1. amorphous In-Ga-O with In:Ga = 1:2, Ga atom (bonded to 4 O; 3.38 Å from the defect) at interstitial H (charge +1; as a hydroxyl; nearest metals Ga at 2.2 Å, Ga at 2.4 Å, Ga at 2.5 Å, In at 2.9 Å and Ga at 3.3 Å): LAK on r²SCAN geometries (remark: such values missed their lab check; a learned potential made the glass) ⁷¹Ga C_Q 8.5 MHz
2. In-Ga-Zn oxide (amorphous, 2:3:1 metal atomic ratio), Ga atom (bonded to 5 O; 3.79 Å from the defect) at an O vacancy holding one H (charge -1; as H on metal; the missing O was bonded to 1 In, 2 Ga and 1 Zn; nearest metals In at 1.6 Å, Ga at 2.0 Å, Ga at 2.1 Å, Zn at 2.7 Å and Ga at 3.5 Å): HSE06 on r²SCAN geometries (remark: such values missed their lab check; a learned potential made the glass; it may ionize in a larger cell; metals trap two of the electrons, and in HSE06 such forms are almost never as stable as charge +1) ⁷¹Ga C_Q 11.0 MHz